DFT results

Calculations on an O atom (bonded to 2 In and 1 Ga at 1.86 to 2.14 Å) in InGaZnO<sub>4</sub> in a low-density amorphous state at 5.53 g/cm³ (quenched, defect-free, sample ID 6) with r²SCAN (remark: such values missed their lab check; a learned potential made the glass) yield a quadrupole coupling C_Q of ¹⁷O of 4.78 MHz and a field-gradient asymmetry η of 0.49.